Calculated properties

With DFT-r2SCAN, we obtain for Cs2Al4SiP6 [No. 115] a volume of 24.1 Å³ per atom.

With r2SCAN+U+rVV10, we obtain for VO[BO2F(OH)] (001) [No. 19] (remark: perhaps lowered by a distortion) a surface energy of 0.46 J/m².

Calculations on Y5Ge4Se14 [No. 12] with r2SCAN+rVV10 yield a density of 4.82 g/cm³, an energy above competing phases of 80 meV/atom, a cohesive energy of 4.54 eV/atom and a states at Fermi level of 0.48 per eV per atom.

Calculations on TaNiPt [No. 107] with DFT-r2SCAN yield a density of 16.48 g/cm³, an energy above competing phases of 3 meV/atom, a cohesive energy of 6.68 eV/atom and a states at Fermi level of 0.41 per eV per atom.

Calculations on BaBeSe2 [I-42d] with r2SCANh yield a magnetic moment of 0.00 μB per atom.

With r2SCAN+rVV10, we obtain for Y2HfO4F2 [No. 164] a density of 6.94 g/cm³, an energy above competing phases of 59 meV/atom and a cohesive energy of 7.25 eV/atom.

With an optimally tuned hybrid (PBE-based, with a spin-orbit correction), we obtain for RbCuHfSeS2 [Cmcm] a calculated excess of the least direct gap over the band gap, by the optimally tuned hybrid of 0.00 eV.

Calculations on Hf7Al2C5 [No. 166] with DFT-r2SCAN yield a volume of 14.9 Å³ per atom.

With DFT-r2SCAN, we obtain for LiHgCd3InTe2Se4 [P-421m] a magnetic moment of 0.00 μB per atom.

With r2SCAN+rVV10, we obtain for HfTaSe4 (001) [No. 11] a surface energy of 0.19 J/m².

With DFT (LDA), we obtain for Ca2IrN (150) [No. 63] a work function of 2.89 eV.

Calculations on AgPt2SeS2 [No. 12] with G0W0 from r2SCAN (with r2SCAN's spin-orbit coupling added) yield a calculated least direct gap by G0W0 with spin-orbit coupling of 0.60 eV and a calculated excess of the least direct gap over the band gap by G0W0 with spin-orbit coupling of 0.18 eV.

With DFT-r2SCAN, we obtain for Bi7Cu8GeS16 [No. 6] a density of 6.14 g/cm³, an energy above competing phases of 29 meV/atom, a cohesive energy of 3.42 eV/atom and a states at Fermi level of 0.22 per eV per atom.

Calculations on the point defect Va_I^{0} in Sr3BiI3 [No. 221] (I-rich conditions) with r2SCAN+rVV10 yield a formation energy of 3.81 eV.

With DFT-r2SCAN, we obtain for YHf2WRe5 [No. 20] a magnetic moment of 0.00 μB per atom.

Calculations on CsY14Ni7Si7Cl14 [P-6] with r2SCAN+rVV10 yield a density of 3.53 g/cm³, an energy above competing phases of -40 meV/atom, a cohesive energy of 5.14 eV/atom and a states at Fermi level of 0.39 per eV per atom.

With DFT-r2SCAN, we obtain for VRu8Si7 [Pm-3m] a magnetic moment of 0.00 μB per atom.

Calculations on Y2Zr5O13 [No. 1] with PBE0 yield a calculated band gap of 6.48 eV.

With NEVPT2, we obtain for spinel HgAl2S4 an energy of Co²⁺'s ⁴T1(F) band of 0.79 eV and an energy of Co²⁺'s ⁴T1(P) band of 2.36 eV.

Calculations on Y2Bi12PtRuO24 [No. 2] with DFT-r2SCAN yield a bulk modulus of 60 GPa.

Calculations on SrZr4N6 (001) [No. 10] with DFT-r2SCAN yield an ionization energy of 1.36 eV.

Calculations on Pt2Sn [No. 139] with a learned potential, on a structure that the potential relaxed and DFT didn't yield a volume by a learned potential, on a structure that it relaxed and DFT didn't of 18.76 Å³ per atom, a formation energy by a learned potential, on a structure that it relaxed and DFT didn't of -0.328 eV per atom and an energy above rivals by a learned potential, on a structure that it relaxed and DFT didn't of 149 meV per atom.

Calculations on WTeO6 [No. 164] with r2SCAN+U yield a volume of 14.0 Å³ per atom.

Calculations on Mg3In4 [No. 139] with r2SCAN+rVV10 yield a formation energy of -0.11 eV per atom.